Calculated properties

We ran r²SCAN on ferberite (iron tungstate) (remark: doubtful) and found that its D(E) averaged from about 0.4 eV below to about 0.4 eV above EF is 0.231 states/eV per atom.

We ran PBEsol on Ti substituting for Al (site 1 of 2) in In4Al2P5As (Pmm2) (1 in 4) and found that its substitution energy E_sub is 0.77 eV.

When Y2ZnSn (P2_1/m, #11) is calculated with PET-OMat-S (machine-learned potential), the Voigt–Reuss–Hill shear modulus is 30.65 GPa, the polycrystalline Young's modulus (Hill) is 78.65 GPa, the Poisson's ratio (Voigt–Reuss–Hill average) is 0.283, the longitudinal wave velocity of the polycrystalline aggregate is 4.184 km s⁻¹, the polycrystalline transverse sound velocity is 2.301 km s⁻¹ and the elastic Debye temperature θD is 257.9 K.

When Au3Ag2In2 (C2/m, #12) is calculated with SOGGA (remark: doubtful: it includes the strain energy of another functional's geometry), the formation enthalpy is -0.13 eV atom⁻¹.

We ran HISS on InGa3BP5 (11-20) (R3m, #160) (film 5.7 angstroms in thickness) (remark: doubtful: the cells may differ in a second way, such as a distortion that only some of them made, so their differences needn't come from the stated change) and found that its ionization energy is 5.48 eV.

We ran r2SCAN+D3(BJ)-ATM+SOC on a neutral missing Cu atom in YCu2Sb2S2O4 (I4/mmm, #139) (simulation box of 44 atoms) and found that its D(E) averaged from about 0.4 eV below to about 0.4 eV above EF is 0.323 states/eV per atom.

We ran MS-B86bl on neutral Si on the Cu site in ZrTiCu2Si4 (P4mm, #99) (vs. pure elements, 32 atoms/cell) (remark: doubtful: it includes the strain energy of another functional's geometry) and found that its defect formation enthalpy ΔHf is 0.04 eV.

When the (100) surface of Zr2AlSi2 (Immm) (7.7 Å film) is calculated with r2SCAN+SOC, the WF is 4.21 eV.

We ran r²SCAN on the (100) surface of ZrCoSi3 (Cmmm) (3.8 Å film) and found that its net magnetic moment μ is 0.35 μB per atom.

When UCoGe (010) (Pnma, #62) (film 4.3 angstroms in thickness) is calculated with PBEsol+SOC (remark: doubtful: differences from other cells or methods may come from unequal k-meshes, smearings or other settings), the maximum absolute site-resolved orbital moment m_orb is 0.347 μ_B.

When S substituting for O (2-fold site) in MgVO3 (Cmcm) (1 in 24) is calculated with LDA (remark: doubtful: it includes the strain energy of another functional's geometry), the substitution energy E_sub is 3.53 eV.

We ran MS0 on an ultrathin sheet of Mn2Ga2Se5 (P-3m1, #164) (2 layers thick) (remark: not the ground state; doubtful) and found that its spin polarization near the Fermi level is 67.19 %.

We ran HSE06 on FeCoSi (10-10) (P-62m, #189) (film 20.3 angstroms in thickness) and found that its D(E) averaged from about 0.2 eV below to about 0.2 eV above EF is 0.172 states/eV per atom, its spin polarization near the Fermi level is 31.38 % and its highest spin moment of any atom is 3.133 μ_B.

When Mn3Fe (I4/mmm, #139) is calculated with PBEsol (remark: doubtful), the D(E) averaged from about 0.2 eV below to about 0.2 eV above EF is 1.225 states/eV per atom, the spin polarization near the Fermi level is -17.42 % and the highest spin moment of any atom is 1.349 μ_B.

We ran r2SCAN+D3(BJ) on a (10-11) slab of dititanium nitride (Ti2N) (P-31m, #162) (film 12.9 angstroms in thickness) and found that its WF is 2.97 eV.

We ran r2SCAN+D4 on SrCuSF (100) (P4/nmm, #129) (film 17.5 angstroms in thickness) and found that its ionization energy is 3.61 eV.

We ran PET-OMAD-S (machine-learned potential) on Pd8GaTe2 (P-1, #2) and found that its Voigt–Reuss–Hill shear modulus is 30.37 GPa, its polycrystalline Young's modulus (Hill) is 85.49 GPa, its Poisson's ratio (Voigt–Reuss–Hill average) is 0.407, its longitudinal wave velocity of the polycrystalline aggregate is 4.232 km s⁻¹, its polycrystalline transverse sound velocity is 1.672 km s⁻¹ and its elastic Debye temperature θD is 222.3 K.

We ran optB88-vdW on ZrMo3S7Cl (P1, #1) (intermediate pair configuration) and found that its D(E) averaged from about 0.4 eV below to about 0.4 eV above EF is 0.194 states/eV per atom.

We ran N12-SX on MgScGa (110) (F-43m, #216) (film 9.0 angstroms in thickness) (remark: doubtful: it includes the strain energy of another functional's geometry) and found that its surface energy σ is 1.21 J/m².

When Co4PdAl5 (P4/mmm, #123) is calculated with BEEF-vdW, the D(E) averaged from about 0.2 eV below to about 0.2 eV above EF is 0.369 states/eV per atom.

We ran WC on a (11-20) film of BaLaPd2Ga2 (about 9 Å thick) and found that its D(E) averaged from about 0.2 eV below to about 0.2 eV above EF is 0.717 states/eV per atom.

When Ru3Ni (P-6m2) is calculated with HSE06, the D(E) averaged from about 0.2 eV below to about 0.2 eV above EF is 0.598 states/eV per atom and the mean magnitude of the group velocity on the Fermi surface is 6.203 10⁵ m/s.

When a (001)-oriented film of Fe2Pd6Ag (slab thickness of about 8 Å, indexed in the ordered cell, Fe atoms nearest the surface replaced with Ni) is calculated with HSE12s, the WF is 4.42 eV.

When TaPtSe5 (Cmcm, #63) is calculated with rev-vdW-DF2, the D(E) averaged from about 0.4 eV below to about 0.4 eV above EF is 0.298 states/eV per atom.

We ran r²SCAN on NaLuO2 (10-10) (R-3m, #166) (film 3.8 angstroms in thickness) and found that its surface energy σ is 1.47 J/m².

When a (100) slab of zirconium monosulfide (ZrS) (P4/nmm, #129) (film 5.4 angstroms in thickness) is calculated with r²SCAN (remark: doubtful: the cell's symmetry or starting geometry may have kept it from a lower structure), the WF is 3.55 eV.

When AgNi2GaF8 (Cmmm, #65) is calculated with PBEsol (remark: doubtful: the gap is so narrow that the bands may be inverted), the me* is 1.49 m₀.

We ran r²SCAN on a neutral O interstitial in ScGa3Al2N6 (P-4m2) (48-atom cell, from the pure elements) and found that its defect formation enthalpy ΔHf is -0.26 eV.

When W2Pt4Ni3 (100) (C2/m, #12) (film 8.1 angstroms in thickness) is calculated with PBEsol, the surface energy σ is 3.24 J/m².

When a neutral missing Ba atom in Ba2ScTaO6 (P4/mmm, #123) (vs. pure elements, 30 atoms/cell) is calculated with r²SCAN, the defect formation enthalpy ΔHf is 9.11 eV.

When a P dopant on an As site (4-fold site) in LaCoNiAs2 (Cmme, #67) (1/12 substitution) is calculated with r²SCAN, the substitution energy E_sub is -0.53 eV.

When the (010) surface of Sr2Ag2In (C2/c) (12.2 Å film) is calculated with r²SCAN, the D(E) averaged from about 0.2 eV below to about 0.2 eV above EF is 0.704 states/eV per atom.